Calculated properties

Pd5Rh [P4/mmm], (101)-oriented surface, 5.3 Å thin film; r2SCAN+SOC; work function Φ 5.00 eV
Zr4GeC2As [P-6m2], (11-20)-oriented surface, 8.4 Å thin film; DFT-HSE06 (remark: doubtful: it includes the strain energy of another functional's geometry); surface energy per unit area 2.02 J m-2
V2Ta2Si4As3P [I4mm]; r2SCAN+SOC (remark: doubtful: it includes the strain energy of another functional's geometry); energy relative to the composition-weighted average of TaVSi2As2 and TaVSi2P2 in their P4mm forms 16.34 meV per atom
Nb8W [I4/mmm], (110) surface, 20.8 Å film; r2SCAN+SOC; work function Φ 4.59 eV